Calculated properties

Crystal  Symmetry  Case  Method  Remark  Result
monoclinic Y4SnBiS2  P2/m, no. 10  -  r²SCAN  -  formation energy from the elements -1.59 eV per atom
orthorhombic ordered In0.375Ga0.625P0.625As0.375  Pmm2, no. 25  -  r²SCAN  -  electron band mass 0.08 m_0
tetragonal TiW2Cu  P4mm, no. 99  -  PET-MAD-S 1.6 (machine-learned potential)  -  atomic volume 15.0 Å³/atom
orthorhombic Mg3YTe4  Cmmm, no. 65  -  OFR2  -  density of states N(E) averaged over approximately E_F ± 0.2 eV 0.372 states/eV per atom
CsMnOsO6  P-31m  -  r²SCAN  -  unit cell dimension a 5.156 Å; cell parameter along the c axis 13.04 Å; mass density 5.244 g/cc; avg. NN distance r_NN 2.006 Å
orthorhombic K2AgCl  Cmcm, no. 63  -  GAM  -  formation energy from the elements -0.91 eV per atom
trigonal CdZn5S5Se  P3m1, no. 156  -  RS-DDH  -  computed E_g 2.68 eV
orthorhombic Cu2ZnSiS3Te  Amm2, no. 38  ordered, space group Cm, 42% unlike pairs  evGW0@r2SCAN  -  computed E_g 1.57 eV
rhombohedral Mn2MoN  R3m, no. 160  -  r²SCAN  -  density of states N(E) averaged over approximately E_F ± 0.2 eV 0.742 states/eV per atom; mean Fermi velocity ⟨v_F⟩ 2.857 10⁵ m/s; spin polarisation of the electronic states near the Fermi level -8.53 %; largest on-site spin moment 2.502 Bohr magnetons
tetragonal CaLaMn4Ge4  P4/mmm, no. 123  -  HSE  doubtful  atomic volume 20.5 Å³/atom
FePtNi2  P4/mmm  -  rSCAN  -  net magnetization 1.32 Bohr magnetons per atom
tetragonal Ca4AsS2Cl  I4/mmm, no. 139  -  LDA  doubtful: it includes the strain energy of another functional's geometry  formation energy from the elements -2.06 eV per atom